O-deficient orthorhombic Pca2_1 Hf0.5Zr0.5O2 with uncompensated vacancies on 3.12% of the O sites, in-plane lattice fixed to the polar phase's (111) plane at 0% biaxial strain, most stable orientation of this phase, one Hf16Zr16O62 special quasirandom structure / r²SCAN (remark: not checked against measurements) / ΔE vs. polar Pca21 film: 0.0 meV per formula unit